crystal	system	theory	remark	Te 3d5/2 core-level binding energy (CLBE, from the surface's pre-adsorption vacuum level, aligned to one measured peak) [eV]
α-cristobalite SiO2(101) with 4.9 single silanols per nm²	Te atom (in C3H9ClSbSiTe; bonded to Si and Sb) of the adsorbed product of the step O-SbCl2* + Te(SiMe3)2 → O-SbCl(Te(SiMe3))* + SiMe3Cl (earlier: SbCl3 binds at O-H and loses Cl as HCl), coverage 0.61 per nm²	PBEsol ΔSCF on r2SCAN+rVV10 geometries	its lab check passed, but had no case like this; its calibration, in a metal, may not carry over; the product may have lower forms; less sure, as electrons probably drifted into a level that the hole pulls down	578.34